First-principles data

compound, space group, case, theory, isomer shift against Ir metal (Ir) [mm/s]
Sc3RhIr2Sn3, P-62m, 193Ir Mössbauer spectrum, r2SCAN meta-GGA, 0.51
IrRh5, Cmmm, Mössbauer signal from 193Ir nuclei, r2SCAN meta-GGA, 0.72
Al9Ir2Ca, I4_1/amd, Mössbauer signal from 193Ir nuclei, r2SCAN meta-GGA, 0.50
CaIrZn3, Cmcm, 193Ir Mössbauer spectrum, r2SCAN meta-GGA, 0.00